Calculated properties

## bare Ru(0001), reaction Ru(tmm)(CO)3 → C7H5O3Ru* + H* (by C-H scission; Ru(tmm)(CO)3 = tricarbonyl(trimethylenemethane)ruthenium) at a full inhibitor layer of p-toluidine (bound by toluidine → C7H8N* + ½ H2; 1.9 per nm²), 1.57 nm² cell, gas at 10 Pa
transition-state theory on optB88-vdW//r²SCAN+rVV10 results
remark: not checked against measurements; no path to this product was searched; the inhibitors move aside, over an unknown barrier; with estimated vibrations
log10 of the net turnover frequency in s⁻¹ at 150 °C, neglecting competing reactions: -12.0
log10 of the net turnover frequency in s⁻¹ at 250 °C, neglecting competing reactions: -9.9
log10 of the net turnover frequency in s⁻¹ at 350 °C, neglecting competing reactions: -8.5

## amorphous HfO2 with 6.7 OH/nm², reaction O-H* + Hf(NO3)4 → O-Hf(NO3)3* + HNO3 at a full inhibitor layer of (dimethylamino)trimethylsilane (bound by SiMe3(NMe2) + H* → SiC3H9* + C2H7N; 2.5 per nm²), less one molecule per cell,, 1.19 nm² cell, gas at 10 Pa
transition-state theory on optB88-vdW//r²SCAN+rVV10 results
remark: not checked against measurements; from a constrained structure, not a true saddle; one patch of a glass that a learned potential made; the true top may be higher; with estimated vibrations
log10 of the net turnover frequency in s⁻¹ at 150 °C, neglecting competing reactions: -2.2
log10 of the net turnover frequency in s⁻¹ at 250 °C, neglecting competing reactions: 0.8
log10 of the net turnover frequency in s⁻¹ at 350 °C, neglecting competing reactions: 2.1